Computed values

1. MnGa3Nb11WO36 (#1), (100) surface: r²SCAN (remark: may be polar) surface energy 0.86 J/m²